Relaxed structures from a DFT study of these cases, among others:
- the reaction 1/2 N2(g) → N(surface) on initially bare Cu(110), after adsorbing 1.4 N per nm²
- the reaction N(g) → N(surface) on initially bare Cu(110), after adsorbing 1.4 N per nm²
- the reaction NH3(g) → N(surface) + 3/2 H2(g) on initially bare Cu(110), after adsorbing 1.4 N per nm²
- the removal of one surface atom as Cu(g) on initially bare Cu(110), after adsorbing 1.4 N per nm²
- the removal of one surface atom as Cu(g) on bare Cu(110)
- the reaction 1/2 N2(g) → N(surface) on initially bare Cu(110), after adsorbing 2.8 N per nm²
- the reaction N(g) → N(surface) on initially bare Cu(110), after adsorbing 2.8 N per nm²
- the reaction NH3(g) → N(surface) + 3/2 H2(g) on initially bare Cu(110), after adsorbing 2.8 N per nm²

They can include metastable forms and reference structures, such as a clean host or a free molecule. Learned potentials proposed many of the starting structures, and made any amorphous part.

The surface at one coverage (Cu64N), relaxed in r2SCAN+rVV10 with the first 24 atoms held:
65
Lattice="10.07 0 0 0 7.1206 0 0 0 28" pbc="T T F"
Cu 1.259 1.78 2
Cu 3.776 1.78 2
Cu 6.294 1.78 2
Cu 8.811 1.78 2
Cu 1.259 5.34 2
Cu 3.776 5.34 2
Cu 6.294 5.34 2
Cu 8.811 5.34 2
Cu 0 0 3.259
Cu 2.518 0 3.259
Cu 5.035 0 3.259
Cu 7.552 0 3.259
Cu 0 3.56 3.259
Cu 2.518 3.56 3.259
Cu 5.035 3.56 3.259
Cu 7.552 3.56 3.259
Cu 1.259 1.78 4.517
Cu 3.776 1.78 4.517
Cu 6.294 1.78 4.517
Cu 8.811 1.78 4.517
Cu 1.259 5.34 4.517
Cu 3.776 5.34 4.517
Cu 6.294 5.34 4.517
Cu 8.811 5.34 4.517
Cu 7.556 0.004 5.776
Cu 10.066 0.004 5.776
Cu 2.514 3.572 5.775
Cu 5.038 3.572 5.775
Cu 7.556 3.556 5.776
Cu 10.066 3.556 5.776
Cu 2.514 7.109 5.775
Cu 5.038 7.109 5.775
Cu 1.271 1.78 7.027
Cu 3.776 1.78 6.955
Cu 6.281 1.78 7.027
Cu 1.249 5.34 7.032
Cu 3.776 5.34 7.047
Cu 6.302 5.34 7.032
Cu 8.81 5.34 7.037
Cu 8.811 1.78 7.061
Cu 0 3.603 8.286
Cu 2.505 3.631 8.305
Cu 5.046 3.631 8.305
Cu 7.55 3.603 8.286
Cu 2.505 7.049 8.304
Cu 5.046 7.05 8.305
Cu 0 7.078 8.286
Cu 7.55 7.078 8.286
Cu 3.774 1.78 9.279
Cu 1.184 1.78 9.473
Cu 6.364 1.78 9.473
Cu 8.809 1.78 9.576
Cu 8.809 5.34 9.629
Cu 1.326 5.341 9.752
Cu 3.774 5.34 9.761
Cu 6.223 5.341 9.752
Cu 0.004 0.024 10.731
Cu 7.544 0.024 10.731
Cu 0.004 3.536 10.731
Cu 7.543 3.536 10.731
Cu 2.527 0.272 10.824
Cu 5.021 0.273 10.824
Cu 2.527 3.288 10.824
Cu 5.021 3.288 10.824
N 3.774 1.78 11.222

The surface at one coverage (Cu64N2), relaxed in r2SCAN+rVV10 with the first 24 atoms held:
66
Lattice="10.07 0 0 0 7.1206 0 0 0 28" pbc="T T F"
Cu 1.259 1.78 2
Cu 3.776 1.78 2
Cu 6.294 1.78 2
Cu 8.811 1.78 2
Cu 1.259 5.34 2
Cu 3.776 5.34 2
Cu 6.294 5.34 2
Cu 8.811 5.34 2
Cu 0 0 3.259
Cu 2.518 0 3.259
Cu 5.035 0 3.259
Cu 7.552 0 3.259
Cu 0 3.56 3.259
Cu 2.518 3.56 3.259
Cu 5.035 3.56 3.259
Cu 7.552 3.56 3.259
Cu 1.259 1.78 4.517
Cu 3.776 1.78 4.517
Cu 6.294 1.78 4.517
Cu 8.811 1.78 4.517
Cu 1.259 5.34 4.517
Cu 3.776 5.34 4.517
Cu 6.294 5.34 4.517
Cu 8.811 5.34 4.517
Cu 0 0 5.787
Cu 2.514 0 5.769
Cu 5.035 0 5.759
Cu 7.556 0 5.768
Cu 0 3.56 5.787
Cu 2.514 3.56 5.769
Cu 5.035 3.56 5.759
Cu 7.556 3.56 5.768
Cu 3.781 1.78 7.024
Cu 6.288 1.78 7.023
Cu 3.781 5.34 7.024
Cu 6.288 5.34 7.023
Cu 1.261 1.78 7.057
Cu 8.808 1.78 7.057
Cu 1.261 5.34 7.057
Cu 8.808 5.34 7.057
Cu -0.001 0 8.306
Cu 2.525 0 8.265
Cu 5.034 0 8.255
Cu 7.543 0 8.264
Cu -0.001 3.56 8.306
Cu 2.525 3.56 8.265
Cu 5.034 3.56 8.255
Cu 7.543 3.56 8.264
Cu 1.293 1.78 9.612
Cu 3.787 1.78 9.554
Cu 6.281 1.78 9.553
Cu 8.775 1.78 9.611
Cu 1.293 5.34 9.612
Cu 3.787 5.34 9.553
Cu 6.281 5.34 9.553
Cu 8.775 5.34 9.612
Cu 2.593 0 10.728
Cu 5.034 0 10.711
Cu 7.476 0 10.728
Cu 2.593 3.56 10.728
Cu 5.034 3.56 10.711
Cu 7.475 3.56 10.728
N 10.068 1.78 11.049
N 10.068 5.34 11.049
Cu 0 0 11.059
Cu 0 3.56 11.059

The surface at one coverage (Cu64N4), relaxed in r2SCAN+rVV10 with the first 24 atoms held:
68
Lattice="10.07 0 0 0 7.1206 0 0 0 28" pbc="T T F"
Cu 1.259 1.78 2
Cu 3.776 1.78 2
Cu 6.294 1.78 2
Cu 8.811 1.78 2
Cu 1.259 5.34 2
Cu 3.776 5.34 2
Cu 6.294 5.34 2
Cu 8.811 5.34 2
Cu 0 0 3.259
Cu 2.518 0 3.259
Cu 5.035 0 3.259
Cu 7.552 0 3.259
Cu 0 3.56 3.259
Cu 2.518 3.56 3.259
Cu 5.035 3.56 3.259
Cu 7.552 3.56 3.259
Cu 1.259 1.78 4.517
Cu 3.776 1.78 4.517
Cu 6.294 1.78 4.517
Cu 8.811 1.78 4.517
Cu 1.259 5.34 4.517
Cu 3.776 5.34 4.517
Cu 6.294 5.34 4.517
Cu 8.811 5.34 4.517
Cu 2.514 0 5.755
Cu 5.042 0 5.772
Cu 7.559 0 5.791
Cu 10.063 0 5.773
Cu 2.514 3.56 5.755
Cu 5.042 3.56 5.772
Cu 7.559 3.56 5.791
Cu 10.063 3.56 5.773
Cu 1.253 1.78 7.023
Cu 3.778 1.78 6.996
Cu 1.253 5.34 7.023
Cu 3.778 5.34 6.996
Cu 6.287 1.78 7.054
Cu 8.82 1.78 7.06
Cu 6.287 5.34 7.054
Cu 8.82 5.34 7.06
Cu 2.532 0 8.241
Cu 2.532 3.56 8.241
Cu 0.01 0 8.3
Cu 5.024 0 8.303
Cu 7.551 0 8.301
Cu 0.01 3.56 8.3
Cu 5.024 3.56 8.303
Cu 7.551 3.56 8.301
Cu 3.807 1.78 9.447
Cu 3.807 5.34 9.447
Cu 1.303 1.78 9.521
Cu 1.303 5.34 9.521
Cu 6.23 1.78 9.572
Cu 8.872 1.78 9.614
Cu 6.23 5.34 9.572
Cu 8.872 5.34 9.614
Cu 2.725 0 10.69
Cu 2.725 3.56 10.69
Cu 0.07 0 10.87
Cu 0.07 3.56 10.87
Cu 7.611 0 10.961
N 7.481 1.78 10.97
Cu 7.611 3.56 10.961
N 7.481 5.34 10.97
N 1.498 0 12.132
Cu 1.543 1.78 12.102
N 1.498 3.56 12.132
Cu 1.543 5.34 12.102

The surface at one coverage (Cu64N6), relaxed in r2SCAN+rVV10 with the first 24 atoms held:
70
Lattice="10.07 0 0 0 7.1206 0 0 0 28" pbc="T T F"
Cu 1.259 1.78 2
Cu 3.776 1.78 2
Cu 6.294 1.78 2
Cu 8.811 1.78 2
Cu 1.259 5.34 2
Cu 3.776 5.34 2
Cu 6.294 5.34 2
Cu 8.811 5.34 2
Cu 0 0 3.259
Cu 2.518 0 3.259
Cu 5.035 0 3.259
Cu 7.552 0 3.259
Cu 0 3.56 3.259
Cu 2.518 3.56 3.259
Cu 5.035 3.56 3.259
Cu 7.552 3.56 3.259
Cu 1.259 1.78 4.517
Cu 3.776 1.78 4.517
Cu 6.294 1.78 4.517
Cu 8.811 1.78 4.517
Cu 1.259 5.34 4.517
Cu 3.776 5.34 4.517
Cu 6.294 5.34 4.517
Cu 8.811 5.34 4.517
Cu 5.042 0 5.736
Cu 10.055 3.56 5.748
Cu 2.531 0 5.762
Cu 7.546 0 5.815
Cu 10.048 0 5.774
Cu 2.519 3.56 5.76
Cu 5.046 3.56 5.767
Cu 7.55 3.56 5.856
Cu 1.262 1.772 6.993
Cu 3.787 1.8 7.015
Cu 1.262 5.349 6.993
Cu 3.787 5.32 7.015
Cu 6.306 1.8 7.075
Cu 8.786 1.792 7.069
Cu 6.306 5.321 7.075
Cu 8.786 5.329 7.069
Cu 4.985 0 8.194
Cu 10.037 0 8.218
Cu 0.015 3.56 8.151
Cu 2.507 0 8.255
Cu 7.577 0 8.346
Cu 2.529 3.56 8.258
Cu 5.052 3.56 8.335
Cu 7.565 3.56 8.571
Cu 6.134 1.598 9.548
Cu 3.756 1.771 9.494
Cu 3.756 5.35 9.494
Cu 6.134 5.523 9.547
Cu 1.212 1.78 9.634
Cu 1.212 5.341 9.634
N 1.106 0 9.909
N 1.183 3.56 9.917
Cu 9.501 3.561 10.486
N 7.685 3.561 10.591
Cu 9.489 0 10.679
Cu 2.716 0 10.92
Cu 2.747 3.56 10.939
Cu 5.884 3.56 11.093
Cu 7.843 1.79 11.191
Cu 7.843 5.331 11.191
Cu 6.063 0 11.548
N 7.916 0.001 11.604
Cu 4.272 1.779 11.945
Cu 4.272 5.342 11.945
N 4.241 0 11.97
N 4.254 3.56 11.999

The surface at one coverage (Cu64N8), relaxed in r2SCAN+rVV10 with the first 24 atoms held:
72
Lattice="10.07 0 0 0 7.1206 0 0 0 28" pbc="T T F"
Cu 1.259 1.78 2
Cu 3.776 1.78 2
Cu 6.294 1.78 2
Cu 8.811 1.78 2
Cu 1.259 5.34 2
Cu 3.776 5.34 2
Cu 6.294 5.34 2
Cu 8.811 5.34 2
Cu 0 0 3.259
Cu 2.518 0 3.259
Cu 5.035 0 3.259
Cu 7.552 0 3.259
Cu 0 3.56 3.259
Cu 2.518 3.56 3.259
Cu 5.035 3.56 3.259
Cu 7.552 3.56 3.259
Cu 1.259 1.78 4.517
Cu 3.776 1.78 4.517
Cu 6.294 1.78 4.517
Cu 8.811 1.78 4.517
Cu 1.259 5.34 4.517
Cu 3.776 5.34 4.517
Cu 6.294 5.34 4.517
Cu 8.811 5.34 4.517
Cu 0.038 0 5.771
Cu 2.544 0 5.772
Cu 5.043 0 5.771
Cu 7.506 0 5.763
Cu 0.036 3.56 5.772
Cu 2.543 3.56 5.772
Cu 5.042 3.56 5.77
Cu 7.505 3.56 5.762
Cu 1.319 1.779 7.028
Cu 3.833 1.78 7.033
Cu 1.319 5.341 7.028
Cu 3.833 5.341 7.033
Cu 6.278 1.78 7.13
Cu 8.778 1.778 7.131
Cu 6.279 5.34 7.13
Cu 8.778 5.342 7.131
N 8.494 0 7.477
N 8.506 3.56 7.465
Cu 2.59 0 8.265
Cu 5.098 0 8.338
Cu 2.592 3.56 8.264
Cu 5.099 3.56 8.337
Cu 0.106 0 8.369
Cu 0.11 3.56 8.368
Cu 7.748 0 9.24
Cu 7.746 3.56 9.223
Cu 3.795 1.781 9.511
Cu 3.795 5.34 9.511
Cu 6.109 1.78 9.691
Cu 6.109 5.341 9.691
Cu 1.336 1.78 9.754
Cu 1.336 5.34 9.754
N 1.28 0 9.968
N 1.279 3.56 9.969
Cu 9.744 0 10.873
Cu 9.74 3.56 10.866
Cu 2.869 0 10.976
Cu 2.868 3.56 10.976
N 7.939 0 11.24
N 7.931 3.56 11.218
Cu 7.969 1.78 11.305
Cu 7.969 5.34 11.306
Cu 6.09 0 11.521
Cu 6.085 3.56 11.518
Cu 4.352 1.78 12.015
Cu 4.352 5.341 12.015
N 4.331 0 12.093
N 4.329 3.56 12.095

The surface at one coverage (Cu64N12), relaxed in r2SCAN+rVV10 with the first 24 atoms held:
76
Lattice="10.07 0 0 0 7.1206 0 0 0 28" pbc="T T F"
Cu 1.259 1.78 2
Cu 3.776 1.78 2
Cu 6.294 1.78 2
Cu 8.811 1.78 2
Cu 1.259 5.34 2
Cu 3.776 5.34 2
Cu 6.294 5.34 2
Cu 8.811 5.34 2
Cu 0 0 3.259
Cu 2.518 0 3.259
Cu 5.035 0 3.259
Cu 7.552 0 3.259
Cu 0 3.56 3.259
Cu 2.518 3.56 3.259
Cu 5.035 3.56 3.259
Cu 7.552 3.56 3.259
Cu 1.259 1.78 4.517
Cu 3.776 1.78 4.517
Cu 6.294 1.78 4.517
Cu 8.811 1.78 4.517
Cu 1.259 5.34 4.517
Cu 3.776 5.34 4.517
Cu 6.294 5.34 4.517
Cu 8.811 5.34 4.517
Cu 5.019 -0.001 5.834
Cu 7.477 0 5.83
Cu 5.019 3.561 5.834
Cu 7.477 3.56 5.83
Cu 0.001 0 5.866
Cu 2.574 0 5.85
Cu 0.001 3.56 5.866
Cu 2.574 3.56 5.85
N 0.017 1.78 6.024
N 0.017 5.34 6.024
Cu 3.801 1.78 7.146
Cu 6.215 1.78 7.13
Cu 3.801 5.34 7.149
Cu 6.215 5.34 7.131
Cu 8.749 1.78 7.286
Cu 8.749 5.34 7.286
Cu 1.288 1.78 7.357
Cu 1.289 5.341 7.356
Cu 5 0.001 8.492
Cu 5 3.559 8.491
Cu 2.527 0.001 8.638
Cu 7.493 0 8.558
Cu 2.527 3.559 8.638
Cu 7.493 3.56 8.558
N 7.694 1.78 8.811
N 7.692 5.34 8.808
N 2.303 1.78 8.919
N 2.312 5.341 8.912
Cu 6.244 1.78 9.986
Cu 6.246 5.34 9.987
Cu 3.774 1.78 10.077
Cu 3.778 5.34 10.076
Cu 8.765 1.78 10.32
Cu 8.769 5.341 10.313
Cu 1.175 1.78 10.401
Cu 1.18 5.341 10.392
Cu 5.161 0 11.451
N 5.084 1.78 11.455
Cu 5.161 3.56 11.452
N 5.086 5.34 11.456
Cu 9.847 0 11.806
N 9.929 1.78 11.775
Cu 9.847 3.561 11.806
N 9.937 5.341 11.765
Cu 3.816 1.78 12.825
Cu 3.819 5.34 12.826
Cu 1.221 1.78 13.059
Cu 1.225 5.341 13.053
N 2.635 1.78 14.249
N 2.635 5.34 14.249
Cu 2.638 0 14.29
Cu 2.639 3.56 14.29
